Within r2SCAN+rVV10, the reaction O-SiCl3* + NH3 → O-SiCl2(NH2)* + HCl (co-reactant's ligand exchange; following O-H* + SiCl4 → O-SiCl3* + HCl; the grafted Si is bonded to one O of the surface) on low-cristobalite SiO2(101) with 4.9 single silanol groups per square nanometre (lateral cell area of 1.63 nm²) (remark: not checked against measurements; that state lies past the path's highest saddle) is found to have a reactant adsorption energy (negative if bound) of -0.74 eV. Within rev-vdW-DF2//r2SCAN+rVV10, the reaction GeH4(g) → GeH3* + H* (dissociative adsorption) at the two atoms of one dimer (bare Si and bare Si) on clean Si(001)-2×1, strained by +1.5% in its plane (2.44 nm² cell) (remark: not checked against measurements) is found to have a reactant adsorption energy (negative if bound) of -0.44 eV and a ΔE_rxn from the separated reactants to the product of -2.17 eV.